Calculated properties

Formula  Symmetry  Theory  net magnetic moment μ [μB/atom]
MgCd3Si4P8  P1  HSEsol  0.00